Relaxed structures from a DFT study of one H2O molecule in amorphous GeSe2

They can include metastable forms, forms that only their symmetry keeps from distorting, and reference structures, such as a clean host or a free molecule. Many lattices were held, and may come from another functional. Learned potentials proposed many of the starting structures, and made any amorphous part.

A cell of the film with one added H2O (34 Ge, 2 H, 1 O and 68 Se atoms), relaxed in r2SCAN+rVV10:
105
Lattice="14.4029 -0.4137 -0.1666 -0.4284 14.7986 0.2895 -0.1702 0.2859 14.8278" pbc="T T T"
Se 6.287 0.331 -0.03
Ge 5.553 6.771 0.33
Se 8.997 5.423 0.581
Se 5.542 4.387 0.708
Se 9.089 12.621 0.839
Se 0.557 12.621 0.903
Se 9.685 1.865 1.123
Se 5.662 11.306 1.131
Se 12.899 5.094 1.426
Ge 6.901 13.286 1.351
Ge 3.392 8.112 1.978
Se 13.43 9.003 2.074
Se 1.77 1.676 2.201
Se 5.671 7.744 2.524
Ge 13.832 0.247 2.841
Se 1.961 6.411 2.777
Se 2.473 10.096 2.833
Ge 12.61 6.933 2.9
Ge 5.35 4.393 3.078
Ge 4.341 11.524 3.091
Se 3.296 13.644 3.108
Se 11.241 -0.077 3.218
Se 6.987 14.475 3.396
Se 5.047 2.011 3.568
Se 10.472 7.078 3.964
Se 7.414 4.92 4.113
Se 13.918 12.776 4.112
Ge 2.663 2.129 4.246
Ge 3.485 5.482 4.285
O 14.006 1.383 4.575
H 13.243 1.976 4.862
Se 13.957 6.729 4.859
Se 5.731 10.903 4.93
Ge 1.73 13.437 4.952
Ge 10.002 -0.071 5.151
Se 11.598 3.389 5.245
Ge 6.636 13.044 5.253
Se 8.755 2.006 5.393
H 0.018 1.365 5.518
Se 2.104 4.038 5.497
Ge 6.401 1.672 5.714
Ge 11.914 7.456 5.836
Se 4.523 6.882 5.883
Se 2.348 0.608 6.015
Se 11.728 9.812 6.135
Ge 6.335 5.321 6.194
Se 1.145 10.039 6.21
Se 8.729 12.632 6.222
Se 2.505 11.892 6.627
Se 11.832 0.285 6.814
Se 5.261 14.316 6.752
Se 5.598 3.3 7.279
Se 8.079 6.44 7.328
Ge 11.939 4.108 7.382
Ge 13.687 10.197 7.437
Se 11.668 6.432 7.938
Se 14.095 3.302 7.99
Se -0.36 12.918 8.15
Se 1.768 6.812 8.178
Se 5.147 9.028 8.278
Ge 11.908 13.185 8.669
Ge 10.805 1.084 8.875
Se 8.638 0.176 9.032
Ge 6.814 7.475 9.04
Se 10.38 11.457 8.989
Se 10.39 3.359 9.085
Se 6.592 11.552 9.195
Ge 3.679 7.547 9.418
Se 13.419 9.209 9.585
Ge 8.545 12.703 9.924
Se 2.397 0.269 10.043
Ge 0.602 7.876 9.974
Se 5.319 5.935 10.071
Se 12.414 -0.06 10.189
Se 8.585 8.424 10.303
Se 2.55 4.079 10.355
Ge 0.186 4.355 10.391
Se 5.97 0.114 10.934
Se 13.693 5.934 11.091
Se 2.526 8.662 11.143
Ge 7.247 10.247 11.105
Ge 1.912 2.103 11.508
Se 14.102 2.328 11.915
Se 8.44 11.99 12.197
Ge 3.387 14.541 12.164
Se -0.395 13.443 12.275
Se 9.498 0.551 12.428
Se 5.572 9.344 12.519
Se 7.159 3.446 12.629
Ge 7.185 1.06 12.732
Se 3.328 12.275 12.897
Se 11.016 4.209 12.973
Se 3.128 1.403 13.419
Se 11.394 7.914 13.418
Se 7.026 7.669 13.545
Se 0.46 9.789 13.503
Ge 1.066 12.108 13.586
Ge 9.001 3.66 14.145
Se 11.316 11.229 14.173
Ge 12.889 12.983 14.21
Se 12.5 0.32 14.529
Se 3.292 7.985 14.469
Ge 11.098 5.91 14.62
Ge 12.809 9.432 14.582
Ge 10.129 0.241 14.685

A cell of the film with one added H2O (34 Ge, 2 H, 1 O and 68 Se atoms), relaxed in r2SCAN+rVV10:
105
Lattice="14.4029 -0.4137 -0.1666 -0.4284 14.7986 0.2895 -0.1702 0.2859 14.8278" pbc="T T T"
Ge 5.522 6.89 0.262
Se 5.325 4.506 0.509
Se 8.87 5.463 0.452
H 9.115 8.563 0.47
Se 9.075 12.71 0.831
Se 9.622 1.917 1.003
Se 0.659 12.681 0.969
Se 5.696 11.391 1.138
O 9.788 8.487 1.167
Ge 6.901 13.408 1.368
Se 12.615 5.066 1.516
H 9.419 8.936 1.943
Ge 3.405 8.2 1.983
Se 13.479 8.909 2.153
Se 5.68 7.739 2.498
Se 0.697 1.42 2.603
Se 1.855 6.53 2.614
Ge 5.068 4.333 2.874
Ge 12.449 6.928 2.964
Se 2.568 10.114 3.041
Se 11.642 -0.263 3.106
Se 7.432 -0.087 3.064
Ge 4.453 11.536 3.148
Se 4.551 1.995 3.175
Se 3.406 13.636 3.255
Se 7.166 4.725 3.931
Ge 2.313 2.054 4.144
Ge 3.282 5.473 4.136
Se 10.373 7.263 4.121
Ge 13.836 -0.143 4.305
Se -0.221 12.697 4.378
Se 13.774 6.409 4.894
Se 5.976 11.036 4.901
Ge 10.429 0.023 5.069
Ge 1.899 13.322 5.121
Se 11.383 3.492 5.248
Ge 6.699 13.269 5.228
Se 9.362 2.201 5.271
Se 1.862 4.045 5.33
Ge 6.367 1.787 5.37
Se 4.355 6.854 5.727
Ge 11.917 7.456 5.938
Se 2.308 0.605 6.011
Ge 6.122 5.235 6.025
Se 12.131 9.823 6.042
Se 8.878 12.837 6.041
Se 5.299 14.44 6.725
Se 12.172 0.354 6.82
Se 1.634 9.992 6.776
Se 2.833 11.994 6.896
Se 5.36 3.243 7.05
Se 7.919 6.35 7.106
Ge 11.764 4.154 7.532
Ge 13.931 10.189 7.577
Se 13.971 3.396 7.954
Se 11.495 6.475 8.043
Se 5.093 9.005 8.149
Se 1.674 6.788 8.195
Se -0.158 12.915 8.278
Ge 12.073 13.176 8.648
Se 10.489 11.471 8.688
Ge 10.796 0.986 8.782
Se 8.631 0.081 8.926
Ge 6.743 7.407 8.867
Se 6.69 11.492 9.042
Se 10.263 3.255 9.129
Ge 3.632 7.571 9.352
Se 13.334 9.134 9.616
Ge 8.656 12.619 9.757
Se 2.418 0.227 10.013
Se 5.248 5.94 9.996
Ge 0.578 7.867 10.034
Se 8.574 8.291 10.101
Se 12.352 -0.136 10.207
Se 2.484 4.033 10.211
Ge 0.139 4.351 10.38
Ge 7.344 10.168 10.929
Se 2.528 8.716 11.096
Se 13.736 5.911 11.194
Se 5.581 14.818 11.177
Ge 1.902 2.077 11.434
Se 14.087 2.283 11.865
Se 8.668 11.826 12
Ge 3.413 14.531 12.14
Se 9.537 0.503 12.343
Se 5.645 9.428 12.404
Se -0.403 13.501 12.361
Se 7.179 3.402 12.495
Ge 7.222 1.018 12.655
Se 10.999 4.289 12.927
Se 3.333 12.282 12.91
Se 3.165 1.45 13.344
Se 11.533 7.925 13.356
Se 7.034 7.718 13.471
Se 0.436 9.846 13.567
Ge 1.08 12.155 13.639
Ge 8.969 3.711 14.035
Ge 12.953 13.052 14.339
Se 3.332 8.275 14.447
Se 11.357 11.317 14.421
Ge 10.171 0.292 14.612
Ge 11.001 5.992 14.584
Se 12.545 0.381 14.677
Se 6.109 0.663 14.71
Ge 12.801 9.455 14.677

A cell of the film with one added H2O (34 Ge, 2 H, 1 O and 68 Se atoms), relaxed in r2SCAN+rVV10:
105
Lattice="14.4029 -0.4137 -0.1666 -0.4284 14.7986 0.2895 -0.1702 0.2859 14.8278" pbc="T T T"
Se 12.736 0.085 -0.121
Ge 5.564 6.91 0.272
Se 5.418 4.525 0.482
Se 8.919 5.439 0.5
H 2.293 4.511 0.693
O 2.282 3.574 0.944
Se 9.098 12.696 0.852
Se 9.667 1.908 1.024
Se 0.679 12.643 0.975
H 1.352 3.369 1.131
Se 5.696 11.409 1.132
Ge 6.926 13.404 1.382
Se 12.728 5.058 1.509
Ge 3.437 8.229 1.991
Se 13.529 8.928 2.172
Se 5.697 7.758 2.514
Se 0.691 1.28 2.598
Se 1.837 6.614 2.637
Ge 5.043 4.305 2.829
Ge 12.542 6.916 2.975
Se 2.591 10.139 3.039
Se 7.464 -0.103 3.087
Se 4.572 1.967 3.173
Ge 4.479 11.548 3.154
Se 3.416 13.639 3.267
Se 11.205 14.517 3.427
Se 7.123 4.71 3.922
Ge 2.318 2.012 4.095
Ge 3.254 5.446 4.09
Se 10.427 7.244 4.05
Ge 13.83 -0.204 4.339
Se -0.207 12.645 4.408
Se 13.823 6.447 4.937
Se 6.003 11.028 4.898
Ge 10.423 0.024 5.099
Ge 1.911 13.308 5.131
Se 1.784 4.016 5.22
Se 9.361 2.205 5.3
Se 11.396 3.481 5.275
Ge 6.713 13.256 5.252
Ge 6.353 1.775 5.366
Se 4.304 6.811 5.713
Ge 11.914 7.471 5.918
Se 2.305 0.604 5.998
Ge 6.082 5.213 6.016
Se 12.1 9.838 6.043
Se 8.881 12.847 6.105
Se 1.606 9.991 6.738
Se 5.288 14.427 6.725
Se 12.176 0.361 6.84
Se 2.842 11.969 6.896
Se 5.314 3.222 7.037
Se 7.889 6.329 7.081
Ge 11.765 4.165 7.554
Ge 13.919 10.202 7.562
Se 13.971 3.424 8.018
Se 11.458 6.491 8.018
Se 5.084 9.001 8.122
Se 1.667 6.78 8.221
Se -0.148 12.924 8.285
Se 10.507 11.492 8.738
Ge 12.09 13.198 8.682
Ge 10.808 1.003 8.809
Ge 6.735 7.405 8.844
Se 8.643 0.096 8.971
Se 6.694 11.504 9.044
Se 10.253 3.269 9.143
Ge 3.631 7.581 9.353
Se 13.333 9.158 9.608
Ge 8.653 12.626 9.786
Se 5.244 5.947 9.988
Ge 0.575 7.893 10.04
Se 2.401 0.304 10.067
Se 8.571 8.294 10.068
Se 12.389 -0.093 10.227
Se 2.463 4.093 10.324
Ge 0.114 4.391 10.452
Se 5.996 0.046 10.919
Ge 7.339 10.161 10.919
Se 2.533 8.733 11.098
Se 13.696 5.974 11.214
Ge 1.885 2.123 11.53
Se 14.06 2.329 11.944
Se 8.652 11.81 12.021
Ge 3.398 14.576 12.185
Se 9.555 0.489 12.363
Se 5.63 9.398 12.37
Se -0.402 13.49 12.375
Se 7.224 3.407 12.513
Ge 7.241 1.02 12.677
Se 11.028 4.297 12.933
Se 3.333 12.298 12.891
Se 3.151 1.462 13.427
Se 7.034 7.726 13.453
Se 11.35 8.021 13.533
Se 0.45 9.821 13.548
Ge 1.091 12.136 13.633
Ge 9.008 3.699 14.059
Se 11.383 11.306 14.421
Ge 12.976 13.049 14.359
Se 3.348 8.253 14.46
Ge 10.19 0.275 14.632
Ge 11.045 5.961 14.626
Se 6.143 0.678 14.741
Ge 12.849 9.464 14.697

A cell of the film with one added H2O (34 Ge, 2 H, 1 O and 68 Se atoms), relaxed in r2SCAN+rVV10:
105
Lattice="14.4029 -0.4137 -0.1666 -0.4284 14.7986 0.2895 -0.1702 0.2859 14.8278" pbc="T T T"
Ge 5.507 6.957 0.213
Se 5.318 4.573 0.486
Se 8.863 5.527 0.464
Se 9.087 12.803 0.823
Se 9.623 2.015 0.987
Se 0.586 12.702 0.997
Se 5.743 11.458 1.116
Ge 6.91 13.492 1.348
Se 12.692 5.148 1.458
Ge 3.391 8.268 1.929
Se 13.485 9.018 2.131
Se 5.661 7.825 2.446
Se 0.678 1.568 2.562
Se 1.838 6.615 2.605
Ge 5.056 4.417 2.85
Ge 12.495 7.005 2.92
Se 7.428 -0.008 3.049
Se 2.569 10.204 2.959
Se 11.599 -0.108 3.083
Ge 4.457 11.623 3.094
Se 4.545 2.08 3.161
Se 3.387 13.718 3.155
Se 7.149 4.807 3.914
Se 10.371 7.304 3.992
Ge 2.303 2.147 4.116
Ge 3.273 5.555 4.12
Ge 13.806 0.003 4.26
Se -0.313 12.85 4.269
Se 13.78 6.561 4.888
Se 5.965 11.12 4.866
Ge 1.841 13.399 4.988
Ge 10.403 0.138 5.061
Se 11.362 3.583 5.247
Ge 6.697 13.343 5.208
Se 9.323 2.304 5.289
Se 1.866 4.126 5.329
Ge 6.349 1.853 5.358
Se 4.355 6.934 5.706
Se 2.289 0.65 5.943
Ge 11.854 7.563 5.857
Ge 6.109 5.304 6.011
Se 11.959 9.932 5.993
Se 8.879 12.936 6.041
Se 1.411 10.054 6.431
Se 2.719 11.964 6.697
Se 5.273 14.501 6.692
Se 12.166 0.475 6.792
Se 5.343 3.312 7.036
Se 7.924 6.386 7.096
Ge 13.838 10.294 7.438
Ge 11.748 4.267 7.52
Se 13.961 3.542 7.974
Se 11.44 6.595 7.972
Se 5.144 9.069 8.102
Se 1.715 6.876 8.181
Se -0.149 13.005 8.17
Ge 12.115 13.312 8.624
Se 10.539 11.601 8.713
Ge 10.81 1.1 8.774
Se 8.644 0.184 8.935
Ge 6.772 7.464 8.858
Se 6.822 11.501 8.931
Se 10.248 3.364 9.118
Ge 3.659 7.678 9.329
Se 13.336 9.256 9.516
H 4.612 12.434 9.48
O 3.698 12.659 9.731
Ge 8.693 12.726 9.751
Se 2.364 0.347 10.013
Se 5.25 6.034 9.999
Ge 0.593 8.01 9.965
Se 8.606 8.341 10.098
Se 12.413 0.014 10.177
Se 2.465 4.152 10.241
H 3.375 11.887 10.224
Ge 0.126 4.496 10.408
Se 6.005 0.048 10.891
Ge 7.375 10.226 10.9
Se 2.543 8.896 11.021
Se 13.741 6.095 11.169
Ge 1.873 2.183 11.451
Se 14.065 2.44 11.9
Se 8.625 11.928 11.99
Ge 3.38 14.596 12.098
Se 9.523 0.597 12.329
Se 5.641 9.49 12.338
Se -0.414 13.601 12.378
Se 7.162 3.49 12.477
Ge 7.199 1.101 12.635
Se 10.975 4.393 12.891
Se 3.308 12.384 13.02
Se 3.174 1.53 13.322
Se 7.01 7.772 13.425
Se 11.303 8.108 13.493
Se 0.407 9.913 13.515
Ge 1.041 12.228 13.659
Ge 8.954 3.791 14.015
Ge 12.917 13.138 14.343
Se 3.306 8.32 14.394
Se 11.33 11.389 14.361
Ge 10.159 0.386 14.598
Ge 10.997 6.051 14.589
Se 12.533 0.477 14.669
Se 6.11 0.751 14.703
Ge 12.802 9.552 14.656

A cell of the film with one added H2O (34 Ge, 2 H, 1 O and 68 Se atoms), relaxed in r2SCAN+rVV10:
105
Lattice="14.4029 -0.4137 -0.1666 -0.4284 14.7986 0.2895 -0.1702 0.2859 14.8278" pbc="T T T"
Ge 13.044 9.153 0.229
Ge 5.551 6.877 0.274
Se 5.328 4.491 0.518
Se 8.809 5.432 0.531
Se 9.013 12.728 0.604
Se 0.846 13.19 0.553
Se 11.779 11.12 0.667
Se 9.635 1.953 0.891
Se 5.628 11.45 0.94
Ge 6.879 13.425 1.255
Se 12.598 4.896 1.474
Ge 3.407 8.17 1.982
Se 13.692 8.571 2.419
Se 0.694 1.436 2.503
Se 5.684 7.753 2.504
Se 1.884 6.508 2.696
Ge 5.128 4.311 2.88
Se 2.559 10.147 2.918
Se 11.622 -0.218 3
Se 7.475 -0.114 2.966
Ge 4.465 11.532 2.997
Ge 12.496 6.642 3.068
Se 4.601 1.971 3.157
Se 3.434 13.638 3.155
Se 7.234 4.742 3.895
Ge 2.334 2.034 4.041
Se 10.409 7.153 4.118
Ge 13.834 -0.212 4.18
Ge 3.353 5.438 4.161
Se -0.233 12.624 4.182
Se 6.032 10.991 4.703
Ge 1.879 13.227 4.948
Ge 10.454 -0.004 5.001
Se 13.73 6.099 5.044
Ge 6.762 13.209 5.102
Se 9.382 2.161 5.281
Se 11.41 3.478 5.299
Se 1.932 3.973 5.326
Ge 6.439 1.74 5.363
Se 2.2 0.509 5.846
Se 4.406 6.811 5.759
Se 8.939 12.775 5.932
Ge 6.207 5.215 6.007
Ge 11.935 7.374 5.965
Se 12.225 9.732 5.968
Se 1.69 9.935 6.71
Se 2.868 11.952 6.734
Se 5.42 14.355 6.658
Se 12.211 0.34 6.753
Se 5.477 3.225 7.049
Se 7.978 6.361 7.102
Ge 14.002 10.166 7.519
Ge 11.774 4.15 7.583
H 3.617 0.769 7.703
Se 13.982 3.425 8.092
Se 11.479 6.47 8.091
Se -0.082 12.913 8.15
Se 1.708 6.774 8.248
Se 5.146 8.996 8.173
O 4.276 0.977 8.388
Se 10.601 11.465 8.6
Ge 12.161 13.192 8.583
Ge 10.845 0.96 8.749
Se 8.701 -0.01 8.858
Ge 6.786 7.378 8.873
H 3.785 1.511 9.031
Se 10.247 3.21 9.128
Se 6.789 11.454 9.093
Ge 3.677 7.572 9.376
Se 13.399 9.194 9.596
Ge 8.783 12.556 9.742
Se 5.274 5.918 9.998
Ge 0.625 7.917 10.054
Se 8.628 8.22 10.122
Se 12.439 -0.127 10.164
Se 1.871 0.245 10.458
Se 2.417 4.088 10.52
Ge 0.069 4.439 10.522
Se 5.823 0.093 10.886
Ge 7.459 10.122 10.964
Se 2.582 8.742 11.115
Se 13.715 6.059 11.252
Ge 1.701 2.197 11.791
Se 8.902 11.733 11.975
Se 13.874 2.481 12.071
Se 13.317 12.261 12.137
Se 9.417 0.59 12.206
Ge 3.247 14.619 12.229
Se 5.72 9.437 12.412
Se 7.1 3.492 12.451
Ge 7.108 1.1 12.597
Se 3.125 12.266 12.655
Se 10.885 4.508 12.835
Se 3.201 1.556 13.521
Se 7.06 7.699 13.498
Ge 0.91 12.081 13.496
Se 11.127 8.257 13.944
Ge 8.913 3.772 13.971
Se 0.507 9.757 13.956
Ge 12.873 13.029 14.357
Ge 10.092 0.33 14.452
Se 12.469 0.397 14.492
Se 3.347 8.212 14.45
Se 6.113 0.768 14.711
Ge 10.933 6.025 14.669

A cell of the film with one added H2O (34 Ge, 2 H, 1 O and 68 Se atoms), relaxed in r2SCAN+rVV10:
105
Lattice="14.4688 0.1733 -0.3084 0.1747 14.6776 0.3222 -0.3135 0.3205 15.156" pbc="T T T"
Ge 10.183 3.667 0.074
Ge 1.445 3.369 0.23
Se 0.631 5.63 0.223
Se 4.114 7.59 0.442
Se 6.419 12.487 0.538
Se 11.61 9.031 0.611
Ge 2.471 9.278 0.568
Se 12.214 4.669 0.854
Ge 4.838 14.363 0.923
Ge 6.808 2.911 1.232
Ge -0.014 0.846 1.264
Se 8.247 9.95 1.566
Se 10.393 13.073 1.585
Se 0.343 13.125 1.701
Se 12.33 1.51 1.991
Se 9.085 2.811 1.978
Se 6.012 5.07 1.961
Se 5.664 1.131 2.251
Se 1.564 2.271 2.315
Ge 10.175 8.702 2.492
Se 1.425 9.512 2.687
Ge 5.699 11.946 2.712
Se 9.41 6.513 2.835
Se 3.761 13.234 2.836
Ge 11.567 5.518 2.963
Se 5.318 9.59 3.011
Ge 9.174 11.691 3.073
Se 13.327 7.08 3.213
Ge 11.648 14.217 3.258
Ge 3.259 9.616 4.171
Ge 6.131 4.601 4.291
Se 7.384 12.562 4.321
O 1.163 14.629 4.327
Se 10.45 10.113 4.367
Se 9.896 0.281 4.558
Se 11.504 3.935 4.741
Se 13.025 12.89 4.673
H 2.05 14.572 4.717
Se 7.311 2.602 4.812
H 0.559 14.172 4.938
Se 3.965 4.007 5.144
Se 2.658 11.535 5.435
Se 14.333 9.678 5.546
Se 7.056 6.426 5.633
Ge 13.318 7.536 5.556
Se 3.478 7.735 5.579
Ge 5.295 2.266 6.037
Se 4.63 14.734 6.203
Ge 11.568 13.822 6.33
Ge 10.592 5.305 6.473
Se 11.131 7.596 6.465
Ge 1.592 8.253 6.935
Se 8.293 5.217 7.168
Se 10.392 11.903 7.158
Se 0.392 6.229 7.302
Se 12.501 0.61 7.426
Ge 3.156 11.331 7.743
Se 5.529 11.558 7.929
Ge 10.42 1.851 8.039
Se 2.108 2.282 7.964
Se 5.998 2.652 8.255
Se 11.764 4.119 8.252
Se 1.727 13.186 8.252
Ge 3.408 14.864 8.257
Se 3.873 5.798 8.88
Se 2.298 9.421 8.889
Se 12.845 9.337 9.021
Ge 3.91 3.422 9.055
Ge 9.745 12.353 9.385
Se 8.082 14.029 9.753
Se 8.831 10.243 9.929
Ge 5.988 12.841 9.882
Se 9.836 6.975 10.22
Se 10.961 1.317 10.397
Se 4.433 14.538 10.389
Ge 11.136 5.023 10.51
Se 11.691 12.956 10.606
Ge 11.951 7.939 10.718
Ge 12.861 10.921 10.783
Se 7.788 3.608 10.897
Ge 3.815 5.585 11.267
Se 13.171 5.977 11.258
Se 3.7 3.217 11.407
Se 0.556 11.63 11.525
Ge 10.013 3.083 11.566
Se 5.756 11.639 11.917
Se 2.127 7.017 12.08
Ge 7.968 10.864 12.053
Se 11.886 9.539 12.462
Se 5.65 6.437 12.556
Ge 7.174 4.661 12.935
Se 7.989 8.892 13.367
Se 9.367 12.241 13.457
Se 10.437 2.243 13.734
Se 14.17 2.339 13.943
Ge 0.569 11.428 13.882
Se 3.2 0.661 13.984
Se 8.941 5.803 14.042
Se 6.406 2.754 14.076
Ge 2.432 6.37 14.383
Se 3.285 4.157 14.502
Se 0.182 9.132 14.486
Se 13.404 13.091 14.54
Ge 9.374 10.258 14.707
Se 2.764 11.674 14.712

A cell of the film with one added H2O (34 Ge, 2 H, 1 O and 68 Se atoms), relaxed in r2SCAN+rVV10:
105
Lattice="14.4688 0.1733 -0.3084 0.1747 14.6776 0.3222 -0.3135 0.3205 15.156" pbc="T T T"
Ge 10.189 3.679 0.042
Ge 1.483 3.253 0.338
Se 0.729 5.524 0.472
Se 4.129 7.554 0.58
Se 11.579 9.068 0.598
Ge 2.454 9.216 0.62
Se 6.343 12.484 0.56
Se 12.209 4.705 0.82
Ge 14.375 0.924 0.873
Ge 4.8 14.381 0.941
Ge 6.836 2.903 1.203
Se 8.2 9.949 1.558
Se 0.305 13.038 1.628
Se 10.32 13.085 1.572
Se 12.239 1.466 1.824
Se 9.108 2.79 1.945
Se 6.083 5.077 1.938
Se 5.66 1.156 2.238
Se 1.538 2.012 2.37
Ge 10.154 8.73 2.481
Se 1.382 9.515 2.716
Ge 5.633 11.976 2.746
Se 9.399 6.539 2.811
Ge 11.554 5.544 2.932
Se 3.72 13.312 2.886
Se 5.269 9.628 3.069
Ge 9.113 11.702 3.064
Se 13.302 7.119 3.201
Ge 11.616 14.214 3.221
Ge 3.203 9.651 4.215
Ge 6.147 4.6 4.271
Se 7.345 12.592 4.33
Se 10.418 10.15 4.356
Se 9.933 0.265 4.583
Se 13.162 13.03 4.572
Se 11.486 3.95 4.698
Se 7.309 2.597 4.82
Se 3.963 4.018 5.08
Ge 13.275 7.575 5.544
Se 14.284 9.719 5.55
Se 2.588 11.579 5.453
Se 7.059 6.417 5.633
Se 3.434 7.77 5.616
Ge 5.278 2.295 6.036
Se 4.608 14.773 6.211
Ge 11.701 13.843 6.288
Se 11.084 7.608 6.435
Ge 10.598 5.305 6.459
Ge 1.535 8.291 6.95
Se 10.592 11.888 7.145
Se 8.304 5.209 7.163
Se 0.335 6.264 7.302
Se 12.584 0.652 7.408
Ge 3.12 11.35 7.752
Ge 10.489 1.906 7.91
Se 5.497 11.545 7.872
Se 2.083 2.295 8.011
Se 5.969 2.745 8.25
Se 11.868 4.144 8.183
Se 1.728 13.208 8.318
Ge 3.411 14.881 8.271
Se 2.236 9.456 8.905
Se 3.773 5.833 8.975
Se 12.854 9.339 9.023
Ge 3.88 3.457 9.091
Ge 9.81 12.352 9.335
Se 8.107 14.006 9.654
Ge 6.014 12.822 9.812
Se 8.894 10.243 9.886
Se 9.913 6.928 10.219
Se 10.748 1.269 10.309
H 0.054 2.648 10.396
Ge 11.275 4.997 10.45
Se 4.506 14.554 10.366
H 13.217 2.08 10.493
O 13.65 2.95 10.489
Se 11.724 12.964 10.613
Ge 11.999 7.929 10.733
Ge 12.875 10.915 10.781
Se 7.812 3.753 10.863
Se 13.265 5.99 11.236
Se 3.689 3.192 11.44
Ge 3.762 5.566 11.358
Ge 10.024 3.131 11.498
Se 0.591 11.556 11.544
Se 5.777 11.614 11.842
Ge 7.994 10.863 11.997
Se 2.088 6.959 12.264
Se 11.896 9.548 12.466
Se 5.596 6.436 12.632
Ge 7.179 4.702 12.938
Se 7.993 8.904 13.331
Se 9.341 12.258 13.436
Se 10.458 2.281 13.664
Se 14.172 2.347 13.935
Ge 0.548 11.318 13.889
Se 3.174 0.676 13.992
Se 6.457 2.754 14.042
Se 8.927 5.836 14.068
Ge 2.488 6.273 14.548
Se 0.18 9.027 14.52
Se 13.328 12.958 14.503
Se 3.314 4.035 14.591
Ge 9.335 10.283 14.699
Se 2.731 11.604 14.733

A cell of the film with one added H2O (34 Ge, 2 H, 1 O and 68 Se atoms), relaxed in r2SCAN+rVV10:
105
Lattice="14.4688 0.1733 -0.3084 0.1747 14.6776 0.3222 -0.3135 0.3205 15.156" pbc="T T T"
Ge 10.199 3.696 0.07
Ge 1.503 3.242 0.335
Se 0.741 5.511 0.475
Se 4.138 7.564 0.526
Se 11.573 9.077 0.562
Ge 2.455 9.219 0.589
Se 6.398 12.509 0.567
Se 12.219 4.723 0.844
Ge 14.362 0.916 0.868
Ge 4.861 14.393 0.959
Ge 6.844 2.959 1.3
Se 8.211 9.94 1.549
Se 0.252 13.024 1.606
Se 10.304 13.104 1.558
Se 12.244 1.488 1.845
Se 9.125 2.882 2.014
Se 6.058 5.129 1.984
Se 5.677 1.173 2.286
Se 1.556 1.98 2.354
Ge 10.173 8.733 2.463
Se 1.384 9.503 2.686
Ge 5.645 11.972 2.733
Se 9.41 6.543 2.81
Se 3.731 13.313 2.856
Ge 11.565 5.552 2.959
Se 5.269 9.622 3.02
Ge 9.115 11.701 3.049
Se 13.298 7.144 3.211
Ge 11.595 14.226 3.215
Ge 3.211 9.641 4.178
Ge 6.142 4.661 4.317
Se 10.447 10.163 4.329
Se 7.349 12.563 4.338
Se 9.904 0.274 4.571
Se 13.144 13.054 4.572
Se 11.534 3.973 4.745
Se 7.316 2.65 4.816
Se 3.963 4.055 5.114
Se 2.601 11.569 5.417
Ge 13.287 7.592 5.555
Se 3.44 7.757 5.573
Se 14.305 9.732 5.551
Se 7.072 6.458 5.689
Ge 5.284 2.309 6.024
Se 4.635 14.787 6.166
Ge 11.673 13.863 6.285
Ge 10.61 5.329 6.482
Se 11.096 7.628 6.454
Ge 1.563 8.294 6.931
Se 10.604 11.884 7.134
Se 8.318 5.204 7.18
Se 0.353 6.274 7.297
Se 12.542 0.661 7.422
Ge 3.144 11.365 7.718
Se 5.514 11.622 7.823
Ge 10.439 1.85 8.042
Se 2.115 2.297 7.978
Se 6.006 2.767 8.223
Ge 3.421 14.876 8.223
Se 11.773 4.135 8.263
Se 1.728 13.209 8.265
Se 2.295 9.455 8.875
Se 3.783 5.816 8.969
Se 12.859 9.308 9.03
Ge 3.905 3.438 9.069
Ge 9.818 12.336 9.326
Se 8.122 13.983 9.65
Ge 6.008 12.828 9.822
Se 8.899 10.231 9.875
Se 9.825 6.995 10.2
Se 4.525 14.594 10.309
Se 10.984 1.327 10.403
Ge 11.104 5.031 10.504
Se 11.721 12.96 10.613
Ge 11.939 7.943 10.739
Ge 12.879 10.917 10.768
Se 7.749 3.517 10.95
Ge 3.787 5.536 11.346
Se 13.123 5.968 11.317
Se 3.759 3.164 11.422
Se 0.605 11.54 11.511
Ge 10.013 3.082 11.571
Se 5.7 11.449 11.732
Ge 7.944 10.841 11.975
H 6.742 0.774 12.087
Se 2.078 6.895 12.239
Se 11.885 9.565 12.463
Se 5.635 6.429 12.594
O 6.519 14.595 12.636
Ge 7.188 4.682 12.951
H 5.692 14.82 13.11
Se 7.984 8.885 13.316
Se 9.23 12.274 13.429
Se 10.48 2.266 13.741
Ge 0.559 11.322 13.855
Se 3.293 0.67 13.955
Se 8.982 5.825 14.005
Se 6.484 2.794 14.15
Se -0.258 2.15 14.231
Se 13.334 12.974 14.439
Ge 2.49 6.264 14.531
Se 0.182 9.031 14.491
Se 3.334 4.036 14.595
Ge 9.32 10.286 14.667
Se 2.735 11.611 14.715
